Simulation summary

## ordered In$_{1.2}$Ga$_{0.8}$Te$_{5}$ (space group #12)
HSE06 results
computed band gap: 0.96 eV

## GaSbTe (space group #62)
HSE06 results
computed band gap: 0.66 eV

## Zn2GeSiAs4 (space group P2221)
HSE06 results
computed band gap: 1.41 eV

## Ba$_{3}$PbSe$_{4}$ (space group #221)
HSE06 results
computed band gap: 2.09 eV

## ZrPtGe (space group #186)
G0W0 with spin-orbit coupling results
computed band gap: 0.41 eV

## Ca2ZnAs2 (space group Pm)
HSE06 results
computed band gap: 0.59 eV

## Al2CTe (space group P41212)
r²SCAN results
computed band gap: 1.69 eV

## KMgAl2P3 (space group P63mc)
HSE06 results
computed band gap: 2.35 eV